[AM05] ZnLa2 in P4/mmm, No. 123: density of states within about 0.2 eV of the Fermi level = 1.181 states/eV per atom
[r²SCAN] Ga2Sb in P63/mmc, +2.4% uniaxial strain along [0001]: density of states within about 0.2 eV of the Fermi level = 0.369 states/eV per atom, uniaxial stress, positive in tension = 1.528 GPa
[HSE03] Sr2SnAgN in P4/mmm, No. 123: density of states within about 0.2 eV of the Fermi level = 0.522 states/eV per atom
[PBEsol] CrMo3Ru2 in R-3m, No. 166, (11-20)-plane biaxial strain: -1.2%: density of states within about 0.2 eV of the Fermi level = 0.699 states/eV per atom, energy relative to the unstrained cell = 6.305 meV/atom, mean in-plane stress, positive in tension = -5.808 GPa
[AM05] InGa2SbAs4 in Pmm2, No. 25, fixed InGa2AlAs4 cell: density of states within about 0.2 eV of the Fermi level = 0.346 states/eV per atom
[PBEsol] B19 TiPt in Pmma, No. 51, applied [100]–[010] shear of +3.38%: density of states within about 0.2 eV of the Fermi level = 0.987 states/eV per atom, mean Fermi velocity = 3.408 10⁵ m/s, energy relative to the unstrained cell = 4.069 meV/atom, shear stress = 2.505 GPa
[MS-B86bl] BaMgIn3 in I4mm, No. 107: density of states within about 0.2 eV of the Fermi level = 0.391 states/eV per atom
[r2SCAN-L] TiNb2RuN4 in P-3m1, No. 164, fixed TiMo2RuN4 cell: density of states within about 0.2 eV of the Fermi level = 0.605 states/eV per atom
[LDA] Sc2Si3 in Imm2, No. 44: density of states within about 0.2 eV of the Fermi level = 0.408 states/eV per atom
[HSE06] ordered PdIn0.5Al0.5 in P4/mmm, No. 123: density of states within about 0.2 eV of the Fermi level = 0.273 states/eV per atom
[PBEsol] Sc4MgAg in P4/mmm: density of states within about 0.2 eV of the Fermi level = 1.899 states/eV per atom, shear modulus (Hill average) = 24.47 GPa, Young's modulus (Hill average) = 64.48 GPa, elastic constant C11 = 86.13 GPa, elastic constant C12 = 33.77 GPa, elastic constant C13 = 55.10 GPa
[LDA] ZrAg5 in P4/mmm: density of states within about 0.2 eV of the Fermi level = 0.476 states/eV per atom
[SCAN+rVV10] MgSn4Se5 in R-3m, No. 166, (0001)-plane biaxial strain: +1%: density of states within about 0.2 eV of the Fermi level = 0.014 states/eV per atom, energy relative to the unstrained cell = 1.094 meV/atom, mean in-plane stress, positive in tension = 0.731 GPa
[HSE06] antiperovskite Gd3AlC, (001)-plane biaxial strain: -3.6%: density of states within about 0.2 eV of the Fermi level = 0.281 states/eV per atom, spin polarisation near the Fermi level = -4.54 %, largest spin moment on one atom = 7.041 μB, energy relative to the unstrained cell = 39.63 meV/atom, mean in-plane stress, positive in tension = -7.679 GPa
[LAK] Pt2InSn in P4/mmm, No. 123, fixed Rh2InSn cell: density of states within about 0.2 eV of the Fermi level = 0.293 states/eV per atom, mean Fermi velocity = 9.548 10⁵ m/s
[r2SCAN+SOC] Au4SiP in R-3m, No. 166: density of states within about 0.2 eV of the Fermi level = 0.377 states/eV per atom
[LDA] PbSi3CGe3 in Pmm2: density of states within about 0.2 eV of the Fermi level = 0.022 states/eV per atom
[PBEsol] TiRhCu in C2/c, No. 15, (010)-plane biaxial strain: +1.5%: density of states within about 0.2 eV of the Fermi level = 0.512 states/eV per atom, energy relative to the unstrained cell = 6.611 meV/atom, mean in-plane stress, positive in tension = 5.029 GPa
[HSE06] Pt7Ni in Fm-3m, No. 225, (001)-plane biaxial strain: +2%: density of states within about 0.2 eV of the Fermi level = 0.534 states/eV per atom, spin polarisation near the Fermi level = -17.74 %, largest spin moment on one atom = 1.466 μB, energy relative to the unstrained cell = -47.91 meV/atom, mean in-plane stress, positive in tension = 3.794 GPa
[AM05] NbN in Cm, No. 8, fixed WN cell: density of states within about 0.2 eV of the Fermi level = 0.298 states/eV per atom, mean Fermi velocity = 3.252 10⁵ m/s
[r2SCAN+rVV10] RhPd3 in I4/mmm, No. 139, fixed RhCu3 cell: density of states within about 0.2 eV of the Fermi level = 1.497 states/eV per atom, mean Fermi velocity = 3.276 10⁵ m/s
[LDA] PdSnTe4 in C2/m, No. 12: density of states within about 0.2 eV of the Fermi level = 0.353 states/eV per atom
[LDA] Ca2CuO3 in Immm, No. 71: density of states within about 0.2 eV of the Fermi level = 0.113 states/eV per atom
[MS-PBEl] Y2CuAl in Fm-3m, No. 225: density of states within about 0.2 eV of the Fermi level = 0.712 states/eV per atom, mean Fermi velocity = 3.084 10⁵ m/s
[r²SCAN] BaAu3Ga in I4mm, No. 107, fixed BaAu3Si cell: density of states within about 0.2 eV of the Fermi level = 0.456 states/eV per atom, Drude plasma energy (mean over directions) = 4.356 eV, Drude plasma energy (in the basal plane) = 4.656 eV, Drude plasma energy (along c) = 3.683 eV, resistivity times mean free path, ρλ (mean over directions) = 16.65 10⁻¹⁶ Ω m², resistivity times mean free path, ρλ (in the basal plane) = 14.87 10⁻¹⁶ Ω m²
[PBEsol+SOC] SmOsGe3 in I4mm, on the lattice of LaOsGe3: density of states within about 0.2 eV of the Fermi level = 1.967 states/eV per atom, largest spin moment on one atom = 5.328 μB, largest orbital moment on one atom, in size = 2.041 μB
[SCAN+rVV10] La2InCd in P4/mmm, No. 123: density of states within about 0.2 eV of the Fermi level = 1.012 states/eV per atom, mean Fermi velocity = 2.576 10⁵ m/s
[WC] ZrAuIn2 in P4/mmm, No. 123: density of states within about 0.2 eV of the Fermi level = 0.413 states/eV per atom, mean Fermi velocity = 5.796 10⁵ m/s
[r²SCAN] YScCu2Ge2 in P3m1, No. 156, fixed YScAu2Ge2 cell: density of states within about 0.2 eV of the Fermi level = 0.163 states/eV per atom
[PBEsol] ScZrRhCu in F-43m, at 6 GPa: density of states within about 0.2 eV of the Fermi level = 0.722 states/eV per atom, mean Fermi velocity = 4.047 10⁵ m/s
[r2SCAN+SOC] ScTiCu in P4/nmm, No. 129: density of states within about 0.2 eV of the Fermi level = 1.249 states/eV per atom
[LDA] Ca2Cu2Sn in Cmmm, No. 65 (remark: doubtful: it relaxed to a cell whose proportions differ from the given one's by over 8%): density of states within about 0.2 eV of the Fermi level = 0.419 states/eV per atom